First-principles data

hexagonal Laves phase LuRe2; r2SCAN; smallest rhenium–rhenium separation d_min 2.60 Å; closest Lu–Re contact distance 3.10 Å
Al2AuPtZr2 [P-6m2]; r2SCAN; closest Au–Al contact distance 2.56 Å; closest Pt–Al contact distance 2.56 Å; closest Zr–Al contact distance 2.98 Å
ScCo2GeC [Cmcm]; r2SCAN; closest Co–C contact distance 1.71 Å; closest Co–Ge contact distance 2.32 Å; closest Sc–C contact distance 2.48 Å
C10H16Br6In2P2 [Pm]; r2SCAN+rVV10; closest C–H contact distance 1.08 Å; smallest carbon–carbon separation d_min 1.38 Å; closest C–P contact distance 1.81 Å; closest In–Br contact distance 2.48 Å
Ba5Ca2O15Ta3 [I4/m]; r2SCAN; closest Ta–O contact distance 1.91 Å; closest Ca–O contact distance 2.26 Å; closest Ba–O contact distance 2.79 Å
FePdPtAu [P4mm]; r2SCAN; closest Fe–Pt contact distance 2.59 Å; closest Fe–Pd contact distance 2.62 Å; closest Pd–Au contact distance 2.86 Å
Ba3Ga8Pd3 [Immm]; r2SCAN; closest Pd–Ga contact distance 2.51 Å; closest Ba–Pd contact distance 3.22 Å; closest Ba–Ga contact distance 3.37 Å
BiNaPb [Cmc21]; r2SCAN+rVV10; closest Pb–Bi contact distance 3.13 Å; closest Na–Bi contact distance 3.48 Å